Computed values

orthorhombic AlBAs₂ (Amm2, #38); rVV10; formation energy: 0.36 eV atom⁻¹
GeSn2S2Se4 (P3m1); DFT-LDA (remark: doubtful: it includes the strain energy of another functional's geometry); formation energy: -0.34 eV atom⁻¹
WMoTe4 (P21/m); DFT-LDA (remark: doubtful: it includes the strain energy of another functional's geometry); formation energy: -0.15 eV atom⁻¹
rhombohedral LuWAs₃ (R3̄c, #167); DFT (PBEsol); formation energy: -0.19 eV atom⁻¹
Zn3Al2O6 (R3m); r2SCAN meta-GGA (remark: doubtful: it includes the strain energy of another functional's geometry); formation energy: -2.36 eV atom⁻¹
orthorhombic Tl₂PbSnICl₅ (Pmmm, #47); rSCAN (remark: doubtful: it includes the strain energy of another functional's geometry); formation energy: -1.03 eV atom⁻¹
ZnNi₂O₄ spinel; DFT-LDA (remark: doubtful: it includes the strain energy of another functional's geometry); formation energy: -1.23 eV atom⁻¹
Mg2Cd3Sn3O8 (P4mm); r2SCAN+D3(BJ) (remark: doubtful: it includes the strain energy of another functional's geometry); formation energy: -1.45 eV atom⁻¹